Simulation summary

3C-SiC (#216), Cr at the Si position, charge state +1, 1 unpaired electron, free-carrier scattering neglected, defect concentration 1 × 10²⁰ cm⁻³, T = 300 K, RTA by r²SCAN + T-matrix and Boltzmann transport (remark: this method missed its lab check on dopants that give free carriers; the defect's scattering is probably a little low; leaves out scattering by the defect's spin or reorientation; may not be converged in the phonon mesh) → upper cutoff frequency for 50% of the cumulative phonon thermal conductivity 3.0 THz, phonon mean free path Λ corresponding to a normalized cumulative thermal conductivity of 50% 1100 nm
ZnTe, As at the Te position, q = -1, defect density 1×10²⁰ cm⁻³, RTA at 300 K, without phonon-carrier scattering by r²SCAN + T-matrix and Boltzmann transport (remark: this method missed its lab check on dopants that give free carriers; the defect's scattering is probably a little low) → upper cutoff frequency for 50% of the cumulative phonon thermal conductivity 0.96 THz, phonon mean free path Λ corresponding to a normalized cumulative thermal conductivity of 50% 420 nm